DFT results

When ordered Si0.5Ge0.25Sn0.25 in R3m (+3% shear deformation between [11-20] and [0001]) is calculated with PBEsol, the electronic DOS in a window of about ±0.2 eV centered on the Fermi energy is 0.073 states/eV per atom, the E_strain is 2.518 meV atom⁻¹ and the τ is 1.121 GPa.

When a 2D slab of Ru3Se4 (at the lattice parameters of Mo3Se4) is calculated with PBEsol, the mean distance to the closest neighbouring atom is 2.435 angstrom, the thickness excluding van der Waals radii is 10.89 angstrom and the average first-shell bond length around the Ru site is 2.781 angstrom.

When ordered Rb0.5K0.5CuO2 in Amm2 (ε_biax = +1.6% in the (001) plane, all other strains zero) is calculated with PBEsol, the E_strain is 2.999 meV atom⁻¹ and the mean in-plane stress (negative in compression) is 1.779 GPa.

We ran r2SCAN on PaC in Fm-3m and found that its average volume per atom is 16.5 A^3/atom.

We ran PBE on YScInN3 in P3m1 and found that its average volume per atom is 13.1 A^3/atom.

When Ba10InAl10Sn in Pmm2 is calculated with PBEsol, the average volume per atom is 31.2 A^3/atom.

When Ru2PtNiGe4 in Pm (+2% uniaxial strain parallel to [100]) is calculated with AM05, the computed bandgap is 0.00 eV.

When diamond cubic Sn (ε_biax = +1% in the (001) plane, all other strains zero) is calculated with PBE, the electronic DOS in a window of about ±0.2 eV centered on the Fermi energy is 0.097 states/eV per atom, the E_strain is 1.535 meV atom⁻¹ and the mean in-plane stress (negative in compression) is 0.747 GPa.

When ScGaO3 in R32 (R32 configuration, 12% heteroatomic pairs) is calculated with MACE-MPA-0 (machine-learned potential), the formation energy from the elements is -2.80 eV atom⁻¹.

We ran PBE on HfVO4 in P-4m2 (under 20 GPa pressure) and found that its net magnetization is 0.17 μ_B/atom.

We ran SevenNet-l3i5 (machine-learned potential) on RuCuAl4 in Cmmm (ε_biax = -1% in the (100) plane) and found that its E_strain is 1.880 meV atom⁻¹ and its mean in-plane stress (negative in compression) is -2.189 GPa.

We ran PBEsol on W and found that its mass density is 19.47 g cm⁻³, its mean distance to the closest neighbouring atom is 2.731 angstrom, its lattice constant a is 3.153 angstrom and its average distance from the W site to its 8 nearest neighbors is 2.731 angstrom. As measured, it has a density of 19.3 g/cm³ (bcc, wire) and a = 3.165 Å (bcc, 298 K).

When W3GePb5 in Fmm2 is calculated with r2SCAN, the electronic DOS in a window of about ±0.2 eV centered on the Fermi energy is 0.613 states/eV per atom.

We ran PBE+rVV10L+U on ordered AgCl0.6Br0.4 in Immm (remark: doubtful) and found that its directional harmonic mean hole mass ⟨1/mh*⟩⁻¹ is 0.603 mₑ.

We ran PET-OMAD-S (machine-learned potential) on ZrNb7N8 in C2/m (+1% biaxial strain in the (010) plane) and found that its average volume per atom is 10.8 A^3/atom.

We ran AM05 on SnSi2O6 in C2 (under 16 GPa pressure) and found that its CBM effective mass is 0.43 mₑ.

When Si5C3 in P-43m is calculated with PET-MAD-S 1.6 (machine-learned potential), the formation energy from the elements is 0.14 eV atom⁻¹.

When Ta2MoCo9 in R3m is calculated with EAM (force field) (remark: without LO-TO splitting), the maximum zone-center phonon frequency (no LO-TO splitting) is 296 cm-1.

We ran HSE06@PBE on ordered LiTa0.5Nb0.5S3 in R3 (ε_biax = -1% in the (0001) plane) and found that its computed minimum direct band gap is 1.778 eV.

We ran r2SCAN on ScLa2InO6 in R3 and found that its formation energy from the elements is -3.34 eV atom⁻¹.

When ilmenite-type LiNbO3 in R-3 (ε_biax = -1.2% in the (10-10) plane) is calculated with PBEsol, the E_strain is 1.884 meV atom⁻¹ and the mean in-plane stress (negative in compression) is -1.923 GPa.

When La2FeAlO6 in I4/m is calculated with LDA, the electronic DOS in a window of about ±0.2 eV centered on the Fermi energy is 0.317 states/eV per atom, the degree of spin polarisation around EF is -9.57 % and the maximum spin magnetic moment on a single atom is 3.666 μ_B.

We ran r2SCAN on Fe3SbO4F3 in R32 and found that its net magnetization is 0.00 μ_B/atom.

We ran PBEsol on Ge3Si2C3 in P3m1 and found that its formation energy from the elements is 0.45 eV atom⁻¹.